Relaxed structures from a DFT study of HfHCp(NH)Cl adsorbed on Hf/N-terminated HfN(100)

They can include metastable forms and reference structures, such as a clean host or a free molecule. Learned potentials proposed many of the starting structures, and made any amorphous part.

A slab (C5ClH7Hf41N41), relaxed in rev-vdW-DF2 with the first 40 atoms held:
95
Lattice="10.1277 0 0 0 10.1277 0 0 0 25" pbc="T T F"
N 0.01 0 6
Hf 5.074 0 6
N 3.048 1.013 6
Hf 8.112 1.013 6
Hf 1.023 2.026 6
N 6.087 2.026 6
Hf 4.061 3.038 6
N 9.125 3.038 6
N 2.035 4.051 6
Hf 7.099 4.051 6
Hf 0.01 5.064 6
N 5.074 5.064 6
Hf 3.048 6.077 6
N 8.112 6.077 6
N 1.023 7.089 6
Hf 6.087 7.089 6
N 4.061 8.102 6
Hf 9.125 8.102 6
Hf 2.035 9.115 6
N 7.099 9.115 6
Hf 0.01 0 8.265
N 5.074 0 8.265
Hf 3.048 1.013 8.265
N 8.112 1.013 8.265
N 1.023 2.026 8.265
Hf 6.087 2.026 8.265
N 4.061 3.038 8.265
Hf 9.125 3.038 8.265
Hf 2.035 4.051 8.265
N 7.099 4.051 8.265
N 0.01 5.064 8.265
Hf 5.074 5.064 8.265
N 3.048 6.077 8.265
Hf 8.112 6.077 8.265
Hf 1.023 7.089 8.265
N 6.087 7.089 8.265
Hf 4.061 8.102 8.265
N 9.125 8.102 8.265
N 2.035 9.115 8.265
Hf 7.099 9.115 8.265
Hf 5.044 -0.001 10.518
Hf 8.129 1.005 10.512
Hf 1.041 1.992 10.517
Hf 4.051 3.014 10.515
Hf 7.103 4.052 10.517
Hf 0.026 5.078 10.529
Hf 3.039 6.099 10.526
Hf 6.084 7.091 10.52
Hf 9.164 8.107 10.517
N 0.009 0 10.571
N 3.05 1.011 10.576
N 6.09 2.02 10.56
N 9.139 3.035 10.559
N 2.039 4.046 10.56
N 5.067 5.056 10.556
N 8.119 6.085 10.558
N 1.031 7.095 10.551
N 4.054 8.109 10.58
Hf 2.038 9.127 10.622
N 7.104 9.113 10.568
Hf 6.108 2.029 12.697
Hf 9.125 3.052 12.697
Hf 2.036 4.059 12.702
Hf 5.092 5.048 12.697
Hf 8.114 6.068 12.706
Hf 7.111 9.111 12.698
Hf 10.108 0.004 12.841
N 8.101 1.018 12.797
N 1.018 2.045 12.78
N 4.075 3.046 12.819
N 0.013 5.045 12.848
N 3.072 6.045 12.813
Hf 1.017 7.056 12.822
Hf 4.113 8.055 12.783
N 9.117 8.092 12.779
N 5.117 10.126 12.774
N 7.108 4.046 12.854
N 6.106 7.084 12.861
N 2.037 9.134 12.89
Hf 3.075 1.052 12.986
H 1.059 7.378 14.738
N 2.974 0.796 15.008
Hf 2.225 9.018 15.207
Cl 9.972 9.997 15.417
H 4.727 7.061 15.719
H 3.434 1.297 15.769
C 3.953 7.592 16.27
H 2.3 6.083 16.419
C 2.704 7.051 16.699
H 4.923 9.559 16.728
C 4.08 8.886 16.86
C 2.059 8.015 17.511
C 2.912 9.148 17.617
H 1.073 7.914 17.959
H 2.693 10.062 18.164

A slab (C5ClH7Hf41N41), relaxed in rev-vdW-DF2 with the first 40 atoms held:
95
Lattice="10.1277 0 0 0 10.1277 0 0 0 25" pbc="T T F"
N 0.01 0 6
Hf 5.074 0 6
N 3.048 1.013 6
Hf 8.112 1.013 6
Hf 1.023 2.026 6
N 6.087 2.026 6
Hf 4.061 3.038 6
N 9.125 3.038 6
N 2.035 4.051 6
Hf 7.099 4.051 6
Hf 0.01 5.064 6
N 5.074 5.064 6
Hf 3.048 6.077 6
N 8.112 6.077 6
N 1.023 7.089 6
Hf 6.087 7.089 6
N 4.061 8.102 6
Hf 9.125 8.102 6
Hf 2.035 9.115 6
N 7.099 9.115 6
Hf 0.01 0 8.265
N 5.074 0 8.265
Hf 3.048 1.013 8.265
N 8.112 1.013 8.265
N 1.023 2.026 8.265
Hf 6.087 2.026 8.265
N 4.061 3.038 8.265
Hf 9.125 3.038 8.265
Hf 2.035 4.051 8.265
N 7.099 4.051 8.265
N 0.01 5.064 8.265
Hf 5.074 5.064 8.265
N 3.048 6.077 8.265
Hf 8.112 6.077 8.265
Hf 1.023 7.089 8.265
N 6.087 7.089 8.265
Hf 4.061 8.102 8.265
N 9.125 8.102 8.265
N 2.035 9.115 8.265
Hf 7.099 9.115 8.265
Hf 8.13 1.005 10.512
Hf 1.041 1.991 10.517
Hf 4.051 3.014 10.514
Hf 7.103 4.052 10.517
Hf 0.026 5.077 10.528
Hf 3.039 6.1 10.527
N 1.031 7.095 10.549
Hf 6.084 7.091 10.521
Hf 9.164 8.107 10.517
Hf 5.044 10.126 10.52
N 0.009 0 10.572
N 3.051 1.011 10.575
N 6.09 2.02 10.561
N 9.14 3.035 10.559
N 2.039 4.047 10.56
N 5.068 5.056 10.555
N 8.119 6.085 10.559
N 4.055 8.109 10.576
Hf 2.038 9.127 10.626
N 7.104 9.113 10.567
Hf 6.109 2.028 12.698
Hf 9.125 3.052 12.698
Hf 2.036 4.058 12.701
Hf 5.091 5.046 12.695
Hf 8.115 6.067 12.706
Hf 7.113 9.112 12.697
Hf 10.109 0.004 12.844
N 8.101 1.018 12.798
N 1.017 2.046 12.778
N 4.076 3.047 12.819
N 0.012 5.044 12.847
N 3.073 6.046 12.816
Hf 1.014 7.054 12.82
Hf 4.115 8.055 12.782
N 9.118 8.092 12.779
N 5.118 10.126 12.776
N 7.108 4.046 12.854
N 6.109 7.083 12.856
N 2.038 9.134 12.889
Hf 3.075 1.056 12.983
H 1.049 7.379 14.737
N 2.959 0.809 15.005
Hf 2.237 9.017 15.181
Cl 9.981 9.989 15.423
H 4.882 7.181 15.467
H 3.422 1.306 15.767
C 4.091 7.638 16.064
H 2.537 6.025 16.188
C 2.901 6.993 16.52
H 4.973 9.624 16.616
C 4.175 8.895 16.74
C 2.244 7.86 17.424
C 3.034 9.035 17.567
H 1.29 7.669 17.91
H 2.794 9.895 18.188

A slab (C5ClH7Hf41N41), relaxed in rev-vdW-DF2 with the first 40 atoms held:
95
Lattice="10.1277 0 0 0 10.1277 0 0 0 25" pbc="T T F"
N 0.01 0 6
Hf 5.074 0 6
N 3.048 1.013 6
Hf 8.112 1.013 6
Hf 1.023 2.026 6
N 6.087 2.026 6
Hf 4.061 3.038 6
N 9.125 3.038 6
N 2.035 4.051 6
Hf 7.099 4.051 6
Hf 0.01 5.064 6
N 5.074 5.064 6
Hf 3.048 6.077 6
N 8.112 6.077 6
N 1.023 7.089 6
Hf 6.087 7.089 6
N 4.061 8.102 6
Hf 9.125 8.102 6
Hf 2.035 9.115 6
N 7.099 9.115 6
Hf 0.01 0 8.265
N 5.074 0 8.265
Hf 3.048 1.013 8.265
N 8.112 1.013 8.265
N 1.023 2.026 8.265
Hf 6.087 2.026 8.265
N 4.061 3.038 8.265
Hf 9.125 3.038 8.265
Hf 2.035 4.051 8.265
N 7.099 4.051 8.265
N 0.01 5.064 8.265
Hf 5.074 5.064 8.265
N 3.048 6.077 8.265
Hf 8.112 6.077 8.265
Hf 1.023 7.089 8.265
N 6.087 7.089 8.265
Hf 4.061 8.102 8.265
N 9.125 8.102 8.265
N 2.035 9.115 8.265
Hf 7.099 9.115 8.265
Hf 5.083 0.015 10.526
Hf 8.103 1.045 10.537
Hf 1.007 2.033 10.528
N 6.085 2.022 10.52
Hf 4.095 3.054 10.528
Hf 10.119 5.052 10.515
Hf 3.071 6.064 10.526
Hf 6.079 7.058 10.515
Hf 9.123 8.101 10.525
Hf 2.036 9.114 10.513
N 0.005 0.004 10.556
N 3.046 1.022 10.561
N 9.122 3.043 10.564
N 2.038 4.05 10.558
Hf 7.083 4.039 10.615
N 5.072 5.065 10.57
N 8.109 6.077 10.564
N 1.026 7.079 10.561
N 4.068 8.104 10.557
N 7.098 9.108 10.56
Hf 3.034 1.007 12.7
Hf 2.033 4.053 12.698
Hf 8.13 6.1 12.724
Hf 1.026 7.098 12.702
Hf 4.058 8.114 12.7
Hf 7.106 9.113 12.701
Hf 0.009 10.12 12.707
N 8.132 0.99 12.829
N 1.034 2.025 12.83
Hf 6.062 1.978 12.769
N 4.025 3.038 12.78
Hf 9.144 3.033 12.809
N 0.028 5.087 12.77
N 3.042 6.083 12.835
N 6.086 7.113 12.78
N 2.036 9.113 12.846
N 5.063 10.109 12.833
N 9.124 8.103 12.851
N 7.098 4.035 13.025
Hf 5.073 5.086 12.956
H 5.98 2.033 14.737
N 5.369 5.083 15.048
Hf 6.705 3.638 15.412
Cl 9.281 3.623 15.378
H 4.742 5.532 15.718
H 5.484 1.031 16.825
C 5.889 1.984 17.153
H 4.087 3.311 17.158
C 5.151 3.183 17.337
H 8.071 1.547 17.381
C 7.246 2.251 17.458
C 7.346 3.614 17.849
C 6.053 4.187 17.78
H 5.8 5.219 18.007
H 8.258 4.128 18.14

A slab (C5ClH7Hf41N41), relaxed in rev-vdW-DF2 with the first 40 atoms held:
95
Lattice="10.1277 0 0 0 10.1277 0 0 0 25" pbc="T T F"
N 0.01 0 6
Hf 5.074 0 6
N 3.048 1.013 6
Hf 8.112 1.013 6
Hf 1.023 2.026 6
N 6.087 2.026 6
Hf 4.061 3.038 6
N 9.125 3.038 6
N 2.035 4.051 6
Hf 7.099 4.051 6
Hf 0.01 5.064 6
N 5.074 5.064 6
Hf 3.048 6.077 6
N 8.112 6.077 6
N 1.023 7.089 6
Hf 6.087 7.089 6
N 4.061 8.102 6
Hf 9.125 8.102 6
Hf 2.035 9.115 6
N 7.099 9.115 6
Hf 0.01 0 8.265
N 5.074 0 8.265
Hf 3.048 1.013 8.265
N 8.112 1.013 8.265
N 1.023 2.026 8.265
Hf 6.087 2.026 8.265
N 4.061 3.038 8.265
Hf 9.125 3.038 8.265
Hf 2.035 4.051 8.265
N 7.099 4.051 8.265
N 0.01 5.064 8.265
Hf 5.074 5.064 8.265
N 3.048 6.077 8.265
Hf 8.112 6.077 8.265
Hf 1.023 7.089 8.265
N 6.087 7.089 8.265
Hf 4.061 8.102 8.265
N 9.125 8.102 8.265
N 2.035 9.115 8.265
Hf 7.099 9.115 8.265
Hf 5.105 0.016 10.518
Hf 0.998 2.011 10.518
N 6.096 2.021 10.549
Hf 4.081 3.032 10.525
Hf 7.104 4.024 10.525
Hf 0.008 5.062 10.519
Hf 3.047 6.08 10.517
Hf 6.097 7.106 10.512
Hf 9.124 8.142 10.518
Hf 2.015 9.132 10.52
N 0.012 0.006 10.578
N 3.053 1.014 10.562
Hf 8.12 1.003 10.621
N 9.123 3.029 10.581
N 2.037 4.043 10.558
N 5.082 5.07 10.557
N 8.111 6.086 10.564
N 1.018 7.095 10.56
N 4.061 8.115 10.559
N 7.1 9.111 10.571
Hf 3.063 1.026 12.7
Hf 2.055 4.063 12.701
Hf 5.072 5.072 12.702
Hf 8.111 6.086 12.696
Hf 1.031 7.077 12.703
Hf 4.056 8.097 12.696
N 1.057 2.05 12.771
Hf 6.065 2.054 12.821
N 4.048 3.05 12.847
Hf 9.14 3.104 12.783
N 7.096 4.09 12.815
N 6.083 7.078 12.796
N 9.132 8.088 12.78
N 2.052 9.115 12.822
Hf 7.073 9.098 12.839
N 5.059 10.124 12.78
N 8.126 1.001 12.893
N 0.016 5.08 12.859
N 3.055 6.085 12.854
Hf 0.055 10.112 12.989
H 6.288 1.821 14.737
N 9.946 0.133 15.011
Hf 8.2 1.2 15.216
Cl 6.886 9.116 15.414
H 9.054 4.247 15.799
H 0.482 10.124 15.775
C 8.731 3.354 16.331
H 6.505 3.597 16.437
C 7.395 3.047 16.727
H 0.537 2.326 16.809
C 9.584 2.371 16.919
C 7.425 1.873 17.516
C 8.779 1.457 17.642
H 6.56 1.365 17.936
H 9.129 0.578 18.179

A slab (C5ClH7Hf41N41), relaxed in rev-vdW-DF2 with the first 40 atoms held:
95
Lattice="10.1277 0 0 0 10.1277 0 0 0 25" pbc="T T F"
N 0.01 0 6
Hf 5.074 0 6
N 3.048 1.013 6
Hf 8.112 1.013 6
Hf 1.023 2.026 6
N 6.087 2.026 6
Hf 4.061 3.038 6
N 9.125 3.038 6
N 2.035 4.051 6
Hf 7.099 4.051 6
Hf 0.01 5.064 6
N 5.074 5.064 6
Hf 3.048 6.077 6
N 8.112 6.077 6
N 1.023 7.089 6
Hf 6.087 7.089 6
N 4.061 8.102 6
Hf 9.125 8.102 6
Hf 2.035 9.115 6
N 7.099 9.115 6
Hf 0.01 0 8.265
N 5.074 0 8.265
Hf 3.048 1.013 8.265
N 8.112 1.013 8.265
N 1.023 2.026 8.265
Hf 6.087 2.026 8.265
N 4.061 3.038 8.265
Hf 9.125 3.038 8.265
Hf 2.035 4.051 8.265
N 7.099 4.051 8.265
N 0.01 5.064 8.265
Hf 5.074 5.064 8.265
N 3.048 6.077 8.265
Hf 8.112 6.077 8.265
Hf 1.023 7.089 8.265
N 6.087 7.089 8.265
Hf 4.061 8.102 8.265
N 9.125 8.102 8.265
N 2.035 9.115 8.265
Hf 7.099 9.115 8.265
N 0.013 0.002 10.532
Hf 5.047 0.019 10.519
Hf 8.137 1.014 10.526
Hf 4.025 3.025 10.52
Hf 7.1 4.048 10.521
Hf 0.018 5.04 10.519
Hf 3.038 6.065 10.518
Hf 6.087 7.09 10.513
Hf 9.13 8.123 10.525
Hf 2.024 9.157 10.518
N 3.058 1.012 10.563
Hf 1.038 2.015 10.641
N 6.08 2.026 10.566
N 9.132 3.034 10.588
N 2.029 4.049 10.562
N 5.069 5.058 10.561
N 8.119 6.078 10.557
N 1.021 7.098 10.56
N 4.05 8.106 10.563
N 7.088 9.123 10.561
Hf 6.083 2.03 12.705
Hf 5.081 5.071 12.701
Hf 8.103 6.091 12.705
Hf 1.011 7.092 12.695
Hf 4.062 8.094 12.699
Hf 7.093 9.114 12.703
N 8.072 1.013 12.817
N 4.072 3.052 12.786
Hf 9.071 3.061 12.779
Hf 2.044 4.11 12.807
N 10.116 5.087 12.796
N 3.052 6.104 12.801
N 6.081 7.097 12.846
N 9.113 8.09 12.841
N 2.042 9.09 12.759
N 5.083 10.123 12.816
Hf 10.103 10.107 12.794
N 7.085 4.056 12.853
Hf 3.058 1.001 12.986
N 1.027 2.04 12.973
H 0.1 0.17 14.727
N 2.823 1.007 15.061
Hf 0.995 1.829 15.259
Cl 2.026 4.27 15.351
H 3.432 0.668 15.807
H 8.183 2.118 16.535
H 9.319 9.812 16.817
C 9.187 1.918 16.902
C 9.784 0.636 17.055
C 0.001 2.886 17.335
H 9.984 3.963 17.328
C 0.964 0.816 17.573
C 1.18 2.207 17.744
H 1.676 0.024 17.789
H 2.091 2.675 18.106
